Simulation summary

Task: estimate the MACE-MPA-0 (machine-learned potential) result for MgHgTe2 (P4/mmm).
Answer: c44 14.46 GPa, Hill-averaged Poisson ratio 0.318, polycrystalline longitudinal sound velocity 3.022 km s⁻¹, vt (polycrystal) 1.561 km s⁻¹ and elastic Debye temperature θD 169.8 K

Task: estimate the DFT (LDA) result for a sheet of WSeTe (remark: doubtful).
Answer: VBM depth below vacuum 4.72 eV

Q: What does SevenNet-l3i5 (machine-learned potential) give for Cs2AuBr4 (I4/mmm)?
A: The c11 is 19.86 GPa, the c12 is 7.60 GPa, the c13 is 7.92 GPa, the c33 is 20.30 GPa and the c44 is 0.08 GPa.

Task: estimate the DFT-PBEsol result for RbCaInP2 (P-4m2).
Answer: lattice parameter a 4.618 angstrom, unit cell dimension c 7.798 angstrom, ρ_calc 3.018 g/cm3 and mean nearest-neighbour distance 2.855 angstrom

Q: What does DFT-PBE give for Mg2LaNi9 (R-3m)?
A: The formation energy from the elements is -0.25 eV per atom.

Q: What does HSE06@PBE give for Zn2CdO3 (Cmc21)?
A: The calculated minimum vertical band gap is 1.829 eV.

Q: What does SevenNet-l3i5 (machine-learned potential) give for Nb5TiN6 (P-3m1)?
A: The softest optical mode frequency at q = 0 (negative if unstable) is 61.09 1/cm.

Q: What does PBEsol+D3 give for an isolated sheet of bismuth selenide?
A: The calculated minimum vertical band gap is 1.353 eV.

Task: estimate the CHGNet 0.3.0 (machine-learned potential) result for CuH (P63mc) (-2% biaxial strain in the (10-10) plane).
Answer: ΔE vs. the undeformed cell 1.251 meV/atom and average in-plane normal stress (+ tensile, − compressive) -1.195 GPa

Q: What does DFT-PBEsol give for Ga6AlAs6Sb (Cm) (at 1 gigapascals)?
A: The volume per atom is 23.5 Å3/atom.

Q: What does optB88-vdW give for lithium arsenate (Pmn21) (uniaxial strain ∥ [001]: +2.4%)?
A: The calculated minimum vertical band gap is 4.292 eV.

Q: What does DFT-PBEsol give for ZrBeSi (P63/mmc) (biaxially strained by -0.75% in the (10-10) plane)?
A: The softest optical mode frequency at q = 0 (negative if unstable) is 187.8 1/cm.